crystal & case & method & remark & result \\
\hline
the Σ37 (610)[001] symmetric tilt grain boundary in fcc Al & - & DFT (PBEsol) & not checked against measurements & work of separation into two free surfaces 1.75 J m-2 \\
Σ25 (710)[001] symmetric tilt CSL boundary in FCC rhodium & - & DFT (r2SCAN) & not checked against measurements & work of separation into two free surfaces 3.97 J m-2 \\
CsCl-structured NiAl(110) on both sides of 6.9 Si atoms per square nanometre & written bottom/top, parallel close-packed rows & RPBE & the same calculation in r2SCAN missed its lab check; an idealized interface; the parted faces rebuild; a lower structure may exist & work of separation along the weakest cleavage plane 2.63 J m-2 \\
asymmetric Σ3 [1-10] tilt boundary joining the (77-2) and (1 1 10) planes of two body-centred cubic tantalum grains & - & DFT (PBEsol) & not checked against measurements & work of separation into two free surfaces 4.63 J m-2 \\
Σ9 (114)[1-10] symmetric tilt grain boundary in bcc W & - & DFT (r2SCAN) & not checked against measurements & work of separation into two free surfaces 5.47 J m-2 \\
the (40-43) twin boundary in WC-type MoP & - & DFT (r2SCAN) & not checked against measurements & work of separation into two free surfaces 2.60 J m-2 \\
Σ67 (337) CSL boundary with symmetric tilt about [1-10] in FCC iridium & - & DFT (PBEsol) & not checked against measurements; the work of separation may be too high; may not be converged & work of separation into two free surfaces 5.05 J m-2 \\
Σ5(430)/(100)[001] asymmetric tilt GB in fcc Ag & - & RPBE & not checked against measurements; the cut leaves faces that lie above the crystal's plain ones & work of separation into two free surfaces 0.96 J m-2 \\
Σ21[11-2](4-21) symmetrical tilt grain boundary in face-centered cubic gold & - & DFT (r2SCAN) & not checked against measurements & work of separation into two free surfaces 1.78 J m-2 \\
Σ5 (210)[001] symmetric tilt grain boundary in rock-salt HfN & - & RPBE & not checked against measurements & work of separation into two free surfaces 2.14 J m-2 \\
the Σ3 (22-1)/(001)[1-10] asymmetric tilt grain boundary in diamond-cubic Ge & - & DFT (r2SCAN) & not checked against measurements; may not be converged & work of separation into two free surfaces 1.80 J m-2 \\
Σ3 (112)[1-10] symmetric tilt grain boundary in bcc Mo & - & DFT (r2SCAN) & not checked against measurements & work of separation into two free surfaces 5.64 J m-2 \\
the bcc Mo(110) / 29 O atoms per nm² / hcp Ru(0001) junction & listed from the bottom up, matched at 14:15 surface cells, strained by up to 1.4%, each crystal's close-packed rows turned from the last one's by 11° & RPBE & the same calculation in r2SCAN missed its lab check; an idealized interface; the parted faces rebuild; a small or negative work is unsure; a lower structure may exist & work of separation along the weakest cleavage plane -0.06 J m-2 \\
the Σ61 (954)[-111] symmetric tilt grain boundary in fcc Cu & - & DFT (r2SCAN) & not checked against measurements; a lower structure may exist & work of separation into two free surfaces 2.77 J m-2 \\
the Ir2Si-terminated MnP-type IrSi(101) / 7.3 F atoms per nm² / Ir2Si-terminated MnP-type IrSi(101) junction & listed from the bottom up, close-packed rows parallel, the two leads twinned & DFT (PBEsol) & the same calculation in r2SCAN missed its lab check; an idealized interface; the parted faces rebuild; a lower structure may exist & work of separation along the weakest cleavage plane 2.18 J m-2 \\
the Σ57 (227)[1-10] symmetric tilt grain boundary in CsCl-type RuAl & - & RPBE & not checked against measurements & work of separation into two free surfaces 3.16 J m-2 \\